Calculated properties

When tetragonal RuRh3Pt4 (P4/mmm) (in the RuRh3Al4 lattice) is calculated with hybrid DFT (HSE06), the density of states N(E) averaged over approximately E_F ± 0.2 eV is 0.697 states/eV per atom.
We ran DD-PBE0 on rhombohedral GaN (R3m) (under biaxial strain of +1.6% in the (0001) plane) and found that its computed bandgap is 2.9 eV. In experiments on unstrained GaN (2H, P63mc), the band gap is 3.39 eV (300 K).
We ran vdW-DF-C09 on perovskite KTaO3 (+1.2% [001] uniaxial strain) and found that its strain-induced change in total energy is 2.363 meV/atom and its longitudinal stress in uniaxial tension (+) or compression (−) is 4.905 GPa.
We ran HSE06+BSE on orthorhombic K2P2SO5 (Imm2) and found that its lowest direct exciton binding energy is 2.779 eV, its E_opt (first bright exciton) is 4.363 eV and its refractive index at λ = 589 nm from the Bethe–Salpeter equation is 1.619.
When orthorhombic TiGaSi (Cmcm) (pressure: 3 GPa) is calculated with PET-OMat-S (machine-learned potential) (remark: without LO-TO splitting), the highest-frequency Γ mode without LO–TO splitting is 403 cm-1.
When hexagonal HfAl2 (P6/mmm) is calculated with PET-OMat-S (machine-learned potential), the atomic volume is 18 Å³/atom.
We ran DFT (PBEsol) on CsBa2O6At (R-3) and found that its computed minimum direct band gap is 1.700 eV.
We ran DFT (PBEsol) on Cu3AsSe3S (R3m) (at 2 GPa) and found that its density of states N(E) averaged over approximately E_F ± 0.2 eV is 0.371 states/eV per atom.
We ran DFT (LDA) on ScAu2Sn (P4/mmm) (remark: without LO-TO splitting) and found that its highest-frequency Γ mode without LO–TO splitting is 230 cm-1.
We ran DFT (PBEsol) on tetragonal HfSnS4 (I-4) and found that its hole effective mass m_h* harmonically averaged over directions is 0.996 mₑ, its arithmetic mean of the Voigt and Reuss shear moduli is 6.67 GPa, its Young's modulus (Voigt–Reuss–Hill average) is 16.61 GPa, its elastic stiffness coefficient c11 is 17.09 GPa and its elastic stiffness coefficient c12 is 2.28 GPa.
When hexagonal ZrAuZn (P6_3/mmc) is calculated with r2SCAN+SOC, the density of states N(E) averaged over approximately E_F ± 0.2 eV is 0.446 states/eV per atom.
We ran DFT (LDA) on orthorhombic Ca3SiO (Imma) and found that its formation enthalpy is -1.8 eV/atom.
When tetragonal KCaP (P4/nmm) is calculated with DFT (PBEsol), the hole effective mass m_h* harmonically averaged over directions is 1.181 mₑ, the arithmetic mean of the Voigt and Reuss shear moduli is 11.78 GPa, the Young's modulus (Voigt–Reuss–Hill average) is 30.73 GPa, the elastic stiffness coefficient c11 is 53.25 GPa and the elastic stiffness coefficient c12 is 3.92 GPa.
We ran HLE16 on monoclinic K2Ba2GaBO6 (Cm) and found that its mean clamped-ion dielectric constant is 2.701 and its directionally averaged long-wavelength refractive index is 1.643.
When monoclinic HfSi2O6 (Cm) (in the HfTi2O6 lattice) is calculated with hybrid DFT (HSE06), the computed bandgap is 4.0 eV.
When cubic Ba2RuBO6 (Fm-3m) is calculated with r2SCAN+SOC (remark: not the ground state), the computed bandgap is 0.3 eV.
When tetragonal WTaMoRu (P4mm) is calculated with SevenNet-l3i5 (machine-learned potential), the K_0 is 265 GPa.
We ran MACE-MPA-0 (machine-learned potential) on tetragonal Pb2Hg2ZnS5 (I-4m2) and found that its formation enthalpy is -0.3 eV/atom.
When CoAgCu3 (R3m) is calculated with EAM (force field) (remark: without LO-TO splitting), the highest-frequency Γ mode without LO–TO splitting is 261 cm-1.
When AuAg3 (P63/mmc) is calculated with DFT (PBEsol), the density of states N(E) averaged over approximately E_F ± 0.2 eV is 0.302 states/eV per atom.
We ran HSEsol on tetragonal Na2CuPS4 (I-42m) and found that its computed minimum direct band gap is 2.589 eV and its hole effective mass m_h* harmonically averaged over directions is 1.190 mₑ.
We ran DFT (PBEsol) on monoclinic In2TiF6 (C2/m) (+3% [001]/[010] shear strain) and found that its static dielectric constant κ is 28.
When rhombohedral Sc2N (R-3m) is calculated with optB88-vdW, the density of states N(E) averaged over approximately E_F ± 0.2 eV is 0.691 states/eV per atom, the mean carrier speed at the Fermi energy is 2.924 10⁵ m/s, the ħω_p (directional average) is 3.501 eV, the intraband plasma energy for polarisation parallel to the basal plane is 4.054 eV, the Drude ħω_p (c-axis component) is 1.977 eV and the ρ × λ (directional average) is 13.17 10⁻¹⁶ Ω m².
We ran DFT (PBEsol) on orthorhombic BaScAgS2Se (Cmcm) (pressure: 3 GPa) (remark: doubtful) and found that its mean clamped-ion dielectric constant is 8.301 and its directionally averaged long-wavelength refractive index is 2.881.
We ran hybrid DFT (HSE06) on tetragonal BaCu2O2 (I4_1/amd) (+4.5% [100]/[001] shear strain) and found that its lowest Γ-point phonon frequency excluding acoustic modes (imaginary reported as negative) is 59.24 cm-1.
We ran DFT (r2SCAN) on monoclinic Ag2HgGeS2Te2 (C2) (-1.5% [010] uniaxial strain) and found that its unit-cell edge length a is 13.48 angstrom, its cell length b is 5.884 angstrom, its lattice parameter c is 6.000 angstrom, its density is 6.207 g/cm3, its mean nearest-neighbour (NN) spacing is 2.461 angstrom and its min. Te–1NN distance is 2.616 angstrom.
We ran hybrid DFT (HSE06) on monoclinic InAu2Bi (Pm) (pressure: 8 GPa) (remark: doubtful: it relaxed to a cell whose proportions differ from the given one's by over 8%) and found that its density of states N(E) averaged over approximately E_F ± 0.2 eV is 0.319 states/eV per atom and its mean carrier speed at the Fermi energy is 10.26 10⁵ m/s.
When Y2S3 (C2/m) is calculated with hybrid DFT (HSE06), the lowest Γ-point phonon frequency excluding acoustic modes (imaginary reported as negative) is 84.17 cm-1.
We ran MACE-MPA-0 (machine-learned potential) on Mg2Cu3P (R-3m) (on the lattice of Mg2Cu3As) and found that its lowest Γ-point phonon frequency excluding acoustic modes (imaginary reported as negative) is 77.71 cm-1.
We ran r2SCANh on LiGaSSe (I212121) (-1% biaxial strain in the (010) plane) and found that its atomic volume is 21 Å³/atom.
We ran DFT (LDA) on tetragonal InB4P4Sb (I-4) (in the GaB4P4Sb lattice) and found that its computed minimum direct band gap is 1.468 eV.
When WPt2S2Se4 (P3m1) is calculated with rVV10, the atomic volume is 21 Å³/atom.